Computed values

Q: What does DFT-PBEsol give for BiAuF6 (Fm-3m, cubic)?
A: The density ρ is 5.363 g/cm^3, the average distance from each atom to its closest neighbor is 2.134 Å, the cell length a is 8.636 Å and the ⟨d⟩ from the Bi site to its 6 NNs is 2.192 Å.

Task: estimate the DFT-PBEsol result for Ru3NiCo3 (R3m, rhombohedral).
Answer: density ρ 10.84 g/cm^3, average distance from each atom to its closest neighbor 2.512 Å, cell length a 2.573 Å, c 43.19 Å and ⟨d⟩ from the Ni site to its 12 NNs 2.572 Å

Task: estimate the DFT-r2SCAN result for Ba3Al2O6 (I4/mmm).
Answer: density ρ 5.744 g/cm^3, average distance from each atom to its closest neighbor 2.112 Å, cell length a 3.862 Å, c 21.78 Å and ⟨d⟩ from the Al site to its 5 NNs 1.932 Å

Task: estimate the DFT-r2SCAN result for Ga3NSb2 (P3m1).
Answer: density ρ 5.645 g/cm^3, average distance from each atom to its closest neighbor 2.314 Å, cell length a 3.995 Å, c 19.86 Å and ⟨d⟩ from the Sb site to its 4 NNs 2.588 Å

Task: estimate the DFT-PBEsol result for RuIr4Ni (Amm2, orthorhombic).
Answer: density ρ 19.07 g/cm^3, average distance from each atom to its closest neighbor 2.636 Å, cell length a 4.302 Å, b 2.705 Å, c 13.90 Å and ⟨d⟩ from the Ir site to its 12 NNs 2.674 Å

Task: estimate the HSE06+D3 result for magnesium indium sulfide (R-3m, rhombohedral).
Answer: density ρ 3.793 g/cm^3, average distance from each atom to its closest neighbor 2.440 Å, cell length a 3.892 Å, c 38.26 Å and ⟨d⟩ from the In site to its 4 NNs 2.472 Å
Experimentally, MgIn2S4 (spinel, Fd-3m) has a density of 4.132 g/cm³ (X-ray density).

Task: estimate the DFT-r2SCAN result for Ti3V3MoCo (Fmm2, orthorhombic).
Answer: density ρ 6.534 g/cm^3, average distance from each atom to its closest neighbor 2.412 Å, cell length a 9.546 Å, b 9.782 Å and c 9.826 Å

Task: estimate the DFT-r2SCAN result for Cd3W2N6 (I4/mmm, tetragonal).
Answer: density ρ 8.992 g/cm^3, average distance from each atom to its closest neighbor 2.008 Å, cell length a 3.918 Å, c 18.98 Å and mean distance between the Cd site and its first-shell neighbors 2.482 Å